MoTi2N3 (P-3m1) by SCAN → energy of formation -1.39 eV per atom
SnSiO4 (R-3m) by MACE-MPA-0 (machine-learned potential) → elastic constant C44 5.46 GPa
rhombohedral ordered Ge0.125Si0.875 (R3m), +1.6% biaxial strain in the (0001) plane, other dimensions held by DFT (PBEsol) → hole mass (harmonic mean over directions) 0.207 m_e, energy relative to the unstrained cell 7.210 meV/atom, mean in-plane stress, positive in tension 3.426 GPa
cubic Tl2MgZnH6 (Fm-3m), +2.4% biaxial strain in the (110) plane by DFT (PBE) → energy relative to the unstrained cell 4.264 meV/atom, mean in-plane stress, positive in tension 2.120 GPa
ordered W0.5Mo0.5Te2, sheet by SCAN → ionization potential 4.87 eV
wurtzite MgTe (P6_3mc) by DFT (PBE) → computed smallest direct gap 2.398 eV [expt.: band gap 3.49 eV (β, wurtzite, direct)]
monoclinic Na2CO3 (C2/m), +3% biaxial strain in the (010) plane by HSE06@PBE → computed smallest direct gap 5.437 eV
orthorhombic Zr2HfO6 (Immm) by PBE0@PBE → computed band gap 6.17 eV
tetragonal Ag2CuIn (P4/mmm), at 16 GPa by SevenNet-0 (machine-learned potential) → volume 15.5 Å³ per atom
orthorhombic WNb2 (Fmmm), on the lattice of WMo2 by SevenNet-0 (machine-learned potential) (remark: without LO-TO splitting) → top optical phonon 230 cm⁻¹
hexagonal HfCd2 (P6_3/mmc), +2% biaxial strain in the (0001) plane by DFT (PBEsol) → lattice constant a 5.706 Å, lattice constant c 8.785 Å, density 10.82 g/cm³, mean distance to the nearest neighbour 2.899 Å, shortest distance from Cd to its first shell of neighbours 2.735 Å, longest distance from Cd to its first shell of neighbours 3.275 Å
wurtzite MgO (P63mc) by DFT (PBE) → shear modulus (Hill average) 47.96 GPa, Young's modulus (Hill average) 126.3 GPa, energy relative to the rocksalt structure 72.00 meV/atom [expt.: MgO (Fm-3m): shear modulus 129 GPa (isotropic-solid value), Young's modulus 310 GPa (ceramic, 298 K)]
tetragonal Pt3Ni3Sb2 (P-4m2) by PET-OMat-S (machine-learned potential) → elastic constant C44 15.06 GPa
trigonal WNb3S7Se (P3m1), -0.5% biaxial strain in the (0001) plane by PBE+D3(BJ) → lattice constant a 3.259 Å, lattice constant c 24.17 Å, density 5.721 g/cm³, mean distance to the nearest neighbour 2.457 Å, shortest distance from S to its first shell of neighbours 2.429 Å, longest distance from S to its first shell of neighbours 2.458 Å
Tb2Fe11Ni6 (R-3m) by DFT (PBE) → volume 13.2 Å³ per atom
tetragonal Cu6TaNbSe8 (P-42m) by PBE+rVV10L (remark: doubtful) → mean electron mass 1.07 electron masses